When LiAg3Mg2C4O12 in P1 is calculated with GGA-PBEsol, the energy of mixing from Ag2MgC2O6 and Li2MgC2O6 in the R-3 structure is 10.95 meV/atom.